First-principles data

r²SCAN predicts that Er_Al in Al7N8Sc (Cm, no. 8) (alloy with ordered site occupancy, 2a crystallographic site with 4 adjacent nitrogen atoms, 1.91 Å away on average) has a Q_Bader(Er), q = 0 of 1.90 e.

r2SCAN+rVV10 gives Er_Al in AlAs4In3 (P-43m, no. 215) (chemically ordered alloy) a Q_Bader(Er), q = 0 of 1.73 e.